Computed values

Task: estimate the RPBE//rev-vdW-DF2 result for the reaction acac* + O* → CH3C(O)CC(CH3)O* + OH* on Ir(211) (acac: acetylacetonate) (remark: a much lower path may exist).
Answer: reaction barrier referenced to the separately adsorbed reactants 2.28 eV

Task: estimate the transition-state theory with Eckart tunneling on ωB97M-V//ωB97X-D3(BJ) result for the gas-phase ligand exchange TaCl5 + SiH3N(CH3)2 → Ta(N(CH3)2)Cl4 + SiH3Cl (remark: not checked against measurements).
Answer: log10 of the high-pressure-limit rate constant (cm³ molecule⁻¹ s⁻¹) at 100 °C -17.9, log10 of the high-pressure-limit rate constant (cm³ molecule⁻¹ s⁻¹) at 200 °C -17.5, log10 of the high-pressure-limit rate constant (cm³ molecule⁻¹ s⁻¹) at 300 °C -17.2 and log10 of the high-pressure-limit rate constant (cm³ molecule⁻¹ s⁻¹) at 400 °C -17.0

Q: What does r2SCAN+rVV10 give for a neutral Pb atom on Si's site in H-terminated Si(001)-(2×1) (2.36 nm² cell) (remark: its k-points omit Γ, so the gap may be too wide)?
A: The highest occupied level of the slab (with Pb in the third atomic layer (between the dimer rows), relative to vacuum) is -5.00 eV, the lowest unoccupied level of the slab (with Pb in the third atomic layer (between the dimer rows), relative to vacuum) is -3.65 eV, the highest occupied level of the slab (with Pb in the third atomic layer (under a dimer row), relative to vacuum) is -5.03 eV and the lowest unoccupied level of the slab (with Pb in the third atomic layer (under a dimer row), relative to vacuum) is -3.68 eV.

Task: estimate the r2SCAN+rVV10 result for the reaction O-H* + InMe3 → O-InMe2* + CH4 (first ligand exchange) on anatase TiO2(001) with a terminal hydroxyl coverage of 4.7 OH/nm² (1.28 nm² cell) (remark: this method missed its lab check on barriers; other bonds change too).
Answer: energy barrier of the reverse surface reaction, from adsorbed products 1.48 eV

Q: What does r2SCAN with a full core hole give for a hydroxyl's O at interstitial H (charge +1) in amorphous indium gallium zinc oxide with an atomic ratio of In:Ga:Zn = 1:1:2 (remark: such values missed their lab check; a learned potential made the glass; some sites include a lasting rearrangement of the glass)?
A: The 1σ width of the distribution of O K-edge absorption centroid shifts over 16 sites is 0.24 eV, the mean O K-edge XAS centroid shift for the 3 sites bonded to 1 Ga and 1 Zn, relative to the same atom in the defect-free structure is 0.81 eV, the mean O K-edge XAS centroid shift for the 4 sites bonded to 2 In and 1 Zn, relative to the same atom in the defect-free structure is 0.90 eV and the mean O K-edge XAS centroid shift for the 3 sites bonded to 1 In and 2 Zn, relative to the same atom in the defect-free structure is 0.86 eV.

Q: What does DFT-HSE06 give for an O vacancy near the interfaces of HfO2 over SiO2 on Si(001) (0.1 Å into the amorphous SiO2 from interface 1, the upper (001) face of Si against SiO2, at a site bonded to 2 Si) (remark: one site in one model; one charge is only metastable; this method missed its lab check)?
A: The vertical charge transition level above the Si VBM (charge -2 → -1) is 1.16 eV, the Franck-Condon shift in the final state of the -2 → -1 charge transition is 0.35 eV and the mass-weighted displacement ΔQ between charge states -1 and -2 is 3.0 amu^½ Å.

Q: What does harmonic transition-state theory on rev-vdW-DF2 give for cyclo[C(CH2CH3)(SiI2)CHCHCHCH]* → EtCp* + SiI2* on Ni/Si-terminated NiSi(111) (remark: this method missed its lab check on barriers)?
A: The log10(k_f/s⁻¹) at 200 °C is 7.9, the log10(k_f/s⁻¹) at 300 °C is 8.9 and the log10(k_f/s⁻¹) at 400 °C is 9.7.

Q: What does DFT-r2SCAN give for an ordered alloy with Ga on 1 of 2 Al sites in AlN (P63mc) (wurtzite structure, neutral AlGaN2 cell of symmetry P3m1, Ga fills whole (0001) planes, in tension along [0001], other stresses relaxed)?
A: The true stress at 1% tensile strain is 3.67 GPa, the true stress at 2.5% tensile strain is 9.28 GPa, the true stress at 5% tensile strain is 18.2 GPa, the true stress at 7.5% tensile strain is 26.3 GPa, the true stress at 10% tensile strain is 32.9 GPa and the true stress at 12.5% tensile strain is 37.3 GPa.

Task: estimate the RPA@PBEsol//r2SCAN+rVV10 result for HfCl4 on the unhydroxylated, clean rutile SnO2(110) slab (coverage 0.78 per nm², intact) (remark: not checked against measurements; partly dissociated, with a bond stretched by over 18%; depends on the slab's thickness; at best metastable, as a reacted form is lower in r2SCAN+rVV10).
Answer: adsorption energy (negative if bound) -2.94 eV

Task: estimate the HSE06+rVV10 on r2SCAN+rVV10 geometries result for one Ca atom on free-standing monolayer GaSe with one Se vacancy in the upper face (remark: the same calculation in r2SCAN+rVV10 missed its lab check; a lower state that displaces an atom of the sheet isn't counted).
Answer: −ΔE_ads at the most stable site, relative to the free atom 2.79 eV and ΔE_min (ref. adatom on pristine sheet) -1.30 eV

Q: What does rev-vdW-DF2 give for the band of the rock of NH2 bonded to Mo (one mode per cell) at the reacting site after the step O-MoCl4* + NH3 → O-MoCl3(NH2)* + HCl (earlier: MoCl5 binds at O-H and loses Cl as HCl) on α-cristobalite SiO2(101) with 4.9 single silanols per nm² (1.6 nm² cell) (remark: such values missed their lab check in r2SCAN+rVV10; the product may have lower forms)?
A: The vibrational frequency in the harmonic approximation is 730 cm-1.

Task: estimate the ωB97M-V/C-PCM//B3LYP-D4 result for the splitting of the silicon model compound Si(SiH3)3-SiH3 at the Si-Si bond by the F⁻ anion in water (3 further explicit waters, etchant at 1 mol/L, direct path with no adduct) (remark: this method missed its lab check).
Answer: free energy of activation ΔG_act (25 °C, max. rise from reactants or any prior minimum) 126.9 kJ/mol and decadic logarithm of the Eyring–Polanyi rate per bond in s⁻¹ at 25 °C with etchant at 1 mol dm⁻³ -9.4